Computed values

- B11 TiAu (P4/nmm), Rh substituting for Au, 1 in 16: GGA-PBEsol substitution energy -0.04 eV
- tetragonal Sr₃SiO₅ (tristrontium silicate) (#130), Bi substituting for Sr (6-fold site), on 1 of 12 sublattice sites: r²SCAN substitution energy 5.91 eV
- B2 cobalt aluminide (#221), In substituting for Al, on 1 of 16 sublattice sites: r²SCAN+SOC substitution energy 2.25 eV
- Y4Zn3In (R-3m), Hg substituting for In, 1 in 4: GGA-PBEsol substitution energy -0.07 eV